DFT results

AlGaAs2(001) [P-4m2] [zincblende (100)]/NiO(100) [Fm-3m]
functional: r2SCAN+rVV10
interfacial work of separation: 1.11 J/m2
closest atomic contact across the interface: 1.95 Å
dipole-induced potential shift at the interface: 0.893 eV

Si0.3125Ge0.6875/Ge on Si0.3125Ge0.6875(001)
functional: HSE06 with spin–orbit coupling
conduction band offset of Ge with respect to Si0.3125Ge0.6875: 0.0925 eV
valence band offset of Si0.3125Ge0.6875 with respect to Ge: -0.324 eV
calculated energy gap of Si0.3125Ge0.6875: 0.931 eV
calculated energy gap of Ge: 0.699 eV

LaAlO3(11−20)–Ta(110) interface
functional: r2SCAN+rVV10
separation between the metal and substrate slabs: 1.58 Å

Fm-3m PbF2(110) on F-43m AlSb(110)
functional: r2SCAN+rVV10 with HSE06 band edges
valence band offset of PbF2 with respect to AlSb: -3.27 eV
conduction band offset of PbF2 with respect to AlSb: 0.606 eV